DFT results

We ran HSE06 on CGeSi4 (P3m1) and found that its mean density of states in a window of roughly ±0.2 eV centred on EF is 0.035 states/eV per atom. We ran PBEsol on MgLi₂SbS₄ (I-42m) and found that its mean density of states in a window of roughly ±0.2 eV centred on EF is 0.415 states/eV per atom, its elastic stiffness coefficient c11 is 49.18 GPa, its elastic stiffness coefficient c12 is 37.73 GPa, its elastic stiffness coefficient c13 is 30.94 GPa, its elastic stiffness coefficient c33 is 43.16 GPa and its elastic stiffness coefficient c44 is 12.34 GPa. When MgTiZn (P4/nmm) (on the lattice of MgHfZn) is calculated with PBEsol, the mean density of states in a window of roughly ±0.2 eV centred on EF is 0.723 states/eV per atom, the polarization-averaged intraband plasma energy is 3.617 eV, the intraband plasma frequency ωp (E ∥ ab) is 4.079 eV, the intraband plasma energy for polarisation parallel to the c axis is 2.444 eV, the bulk resistivity × MFP, directional mean is 15.20 10⁻¹⁶ Ω m² and the bulk resistivity × MFP, basal plane is 12.11 10⁻¹⁶ Ω m². When CoSnSb (F-43m) is calculated with WC, the mean density of states in a window of roughly ±0.2 eV centred on EF is 0.553 states/eV per atom and the average Fermi velocity is 4.469 10⁵ m/s. We ran rev-vdW-DF2 on 1T-NbTe₂ (P-3m1) (-0.5% uniaxial strain along [1-100]) and found that its mean density of states in a window of roughly ±0.2 eV centred on EF is 0.692 states/eV per atom, its average Fermi velocity is 4.194 10⁵ m/s, its E_strain is 0.182 meV atom⁻¹ and its uniaxial stress σ (positive in tension) is -0.431 GPa. We ran WC on WPt2Cu (P4/mmm) and found that its mean density of states in a window of roughly ±0.2 eV centred on EF is 0.460 states/eV per atom and its average Fermi velocity is 5.511 10⁵ m/s. When CaCu3B (P-6m2) is calculated with LDA (VWN), the mean density of states in a window of roughly ±0.2 eV centred on EF is 0.436 states/eV per atom. When LiAl₂ (Fm-3m) is calculated with LDA, the mean density of states in a window of roughly ±0.2 eV centred on EF is 0.361 states/eV per atom and the average Fermi velocity is 11.07 10⁵ m/s. We ran r2SCAN-L on Ba₂CoSbO₆ (Fm-3m) (remark: not the ground state) and found that its mean density of states in a window of roughly ±0.2 eV centred on EF is 0.578 states/eV per atom, its spin polarisation near the Fermi level is -93.71 % and its highest spin magnetic moment among all atomic sites is 2.870 μ_B. When TiNi₂Al₃ (P4/mmm) is calculated with LDA, the mean density of states in a window of roughly ±0.2 eV centred on EF is 0.563 states/eV per atom. We ran r2SCAN on Cu₂GeSTe₂ (Imm2) (+1.5% uniaxial strain along [001]) and found that its mean density of states in a window of roughly ±0.2 eV centred on EF is 0.256 states/eV per atom, its E_strain is 0.585 meV atom⁻¹ and its uniaxial stress σ (positive in tension) is 0.559 GPa. When MgLu₂Ag (Fm-3m) is calculated with OFR2, the mean density of states in a window of roughly ±0.2 eV centred on EF is 0.760 states/eV per atom and the average Fermi velocity is 4.253 10⁵ m/s. When V₃Se₂ (I4/mmm) is calculated with r2SCAN+rVV10, the mean density of states in a window of roughly ±0.2 eV centred on EF is 0.605 states/eV per atom. We ran r2SCAN on ZnTiTa (P4/nmm) and found that its mean density of states in a window of roughly ±0.2 eV centred on EF is 0.685 states/eV per atom, its polarization-averaged intraband plasma energy is 4.188 eV, its intraband plasma frequency ωp (E ∥ ab) is 4.837 eV, its intraband plasma energy for polarisation parallel to the c axis is 2.414 eV, its bulk resistivity × MFP, directional mean is 12.02 10⁻¹⁶ Ω m² and its bulk resistivity × MFP, basal plane is 9.232 10⁻¹⁶ Ω m². When CaLaRu₂Sn₂ (P4mm) (+1.5% biaxial strain in the (001) plane) is calculated with r2SCAN, the mean density of states in a window of roughly ±0.2 eV centred on EF is 0.560 states/eV per atom, the E_strain is 6.126 meV atom⁻¹ and the average in-plane stress (tensile positive) is 2.657 GPa. When Sn₃Se₄Te₂ (P-3m1) is calculated with rev-vdW-DF2, the mean density of states in a window of roughly ±0.2 eV centred on EF is 0.335 states/eV per atom, the G_VRH is 10.95 GPa, the VRH Young's modulus is 28.78 GPa, the elastic stiffness coefficient c11 is 65.66 GPa, the elastic stiffness coefficient c12 is 22.80 GPa and the elastic stiffness coefficient c13 is 22.20 GPa. We ran optPBE-vdW on Mg₂LuAg (F-43m) and found that its mean density of states in a window of roughly ±0.2 eV centred on EF is 0.633 states/eV per atom, its average Fermi velocity is 5.044 10⁵ m/s, its G_VRH is 20.89 GPa, its VRH Young's modulus is 55.37 GPa, its elastic stiffness coefficient c11 is 63.85 GPa and its elastic stiffness coefficient c12 is 47.48 GPa. When CoTeI (Pmmn) (+2.4% uniaxial strain along [100], other dimensions held) is calculated with LDA, the mean density of states in a window of roughly ±0.2 eV centred on EF is 0.490 states/eV per atom, the E_strain is 5.922 meV atom⁻¹ and the uniaxial stress σ (positive in tension) is 3.100 GPa. We ran r2SCAN on ScSn₂ (Cmcm) and found that its mean density of states in a window of roughly ±0.2 eV centred on EF is 0.436 states/eV per atom. When ScGe₂ (Cmcm) (+2.4% uniaxial strain along [001]) is calculated with PBEsol, the mean density of states in a window of roughly ±0.2 eV centred on EF is 0.376 states/eV per atom, the E_strain is 5.052 meV atom⁻¹ and the uniaxial stress σ (positive in tension) is 3.734 GPa. We ran optB88-vdW on Nb3Ga2 (P4/mbm) and found that its mean density of states in a window of roughly ±0.2 eV centred on EF is 0.424 states/eV per atom. We ran HSE06 on Ta₂Rh (I4/mcm) (on the lattice of Ta2Co) and found that its mean density of states in a window of roughly ±0.2 eV centred on EF is 0.467 states/eV per atom. We ran optB88-vdW on ZnInGa₃ (Cm) and found that its mean density of states in a window of roughly ±0.2 eV centred on EF is 0.367 states/eV per atom. We ran PBEsol on VFeF₆ (R-3) and found that its mean density of states in a window of roughly ±0.2 eV centred on EF is 0.615 states/eV per atom, its spin polarisation near the Fermi level is -100 %, its G_VRH is 26.99 GPa, its VRH Young's modulus is 49.50 GPa, its elastic stiffness coefficient c11 is 49.50 GPa and its elastic stiffness coefficient c12 is -28.34 GPa. When In₃B₂P₂Sb₃ (R3m) is calculated with optB88-vdW, the mean density of states in a window of roughly ±0.2 eV centred on EF is 0.197 states/eV per atom. We ran PBEsol on WC-type ZrTe (+1.6% biaxial strain in the (10-10) plane) and found that its mean density of states in a window of roughly ±0.2 eV centred on EF is 0.131 states/eV per atom, its E_strain is 6.780 meV atom⁻¹, its average in-plane stress (tensile positive) is 2.957 GPa and its average Fermi velocity is 2.715 10⁵ m/s. We ran LDA on NiAu₂In (P4/mmm) and found that its mean density of states in a window of roughly ±0.2 eV centred on EF is 0.554 states/eV per atom and its average Fermi velocity is 5.339 10⁵ m/s. We ran PBEsol on NiPtCu₈ (P4/m) (+0.8% biaxial strain in the (001) plane) (remark: doubtful) and found that its mean density of states in a window of roughly ±0.2 eV centred on EF is 0.454 states/eV per atom. We ran HISS on Ta₃Mo₂ (R-3m) and found that its mean density of states in a window of roughly ±0.2 eV centred on EF is 0.599 states/eV per atom. When AgIr₂Cu (P4/mmm) (on the lattice of RuIr2Cu) is calculated with PBEsol+SOC, the mean density of states in a window of roughly ±0.2 eV centred on EF is 1.472 states/eV per atom and the average Fermi velocity is 2.835 10⁵ m/s. We ran r2SCAN on Ni2SnIn (P4/mmm) and found that its mean density of states in a window of roughly ±0.2 eV centred on EF is 0.321 states/eV per atom and its average Fermi velocity is 7.342 10⁵ m/s. We ran PBEsol on TaZr₃CN₃ (Pmm2) (on the lattice of HfZr3CN3) (remark: doubtful: the k-mesh, or the interpolation on it, may be too coarse) and found that its mean density of states in a window of roughly ±0.2 eV centred on EF is 0.330 states/eV per atom.